{"formula": "Ga1 O3 Sc1", "sg": "R32", "xc": "r²SCAN", "K0 [GPa]": 209}
{"formula": "ordered Mg0.75Hg0.25S0.25Te0.75", "sg": "Pmm2", "xc": "B3LYP", "calculated minimum direct band gap [eV]": 2.325}
{"formula": "Cr1 S2", "case": "2D sheet", "xc": "PET-OMat-S (machine-learned potential)", "lowest zone-center optical phonon frequency (negative if imaginary) [cm-1]": 264.9}
{"formula": "rock-salt ZrN", "xc": "PW91", "density of states within about 0.2 eV of the Fermi energy [states/eV per atom]": 0.328, "⟨vF⟩ [10⁵ m/s]": 10.30}
{"formula": "Fe1 Li1 O2 Rb1", "sg": "C2/m", "xc": "PBE+U", "lattice constant a [Å]": 12.02, "b-axis length [Å]": 3.353, "lattice parameter c [Å]": 8.382, "cell angle beta (conventional cell) [degrees]": 112.1}
{"formula": "T′-La2CuO4", "sg": "I4/mmm", "case": "+2.25% shear, axes [100] and [001]", "xc": "MACE-MPA-0 (machine-learned potential)", "energy difference ΔE with respect to the unstrained lattice [meV/atom]": 0.823, "shear stress τ [GPa]": 0.798}
{"formula": "B3 La2 Ni17", "sg": "R-3m", "xc": "PBE", "lattice constant a [Å]": 8.765, "lattice parameter c [Å]": 12.21}
{"formula": "ordered CoGe0.25Si0.75", "sg": "Pm", "xc": "r2SCAN+rVV10", "remark": "doubtful: it includes the strain energy of another functional's geometry", "formation energy [eV per atom]": -0.35}
{"formula": "ordered Hf0.5Ti0.5O2", "sg": "I-4m2", "xc": "vdW-DF-cx", "volume [Å³ per atom]": 12.7}
{"formula": "Fe2 K1 S6", "sg": "Fd-3m", "case": "at p = 8 GPa", "xc": "TPSS", "remark": "not the ground state", "magnetic moment [Bohr magnetons per atom]": 0.29}
{"formula": "CuGaPCl", "sg": "I212121", "xc": "PBE", "maximum distance from P to its first-shell neighbors [Å]": 2.306}
{"formula": "Cu6 Nb1 Ti1", "sg": "Pmm2", "xc": "r²SCAN", "formation energy [eV per atom]": 0.00}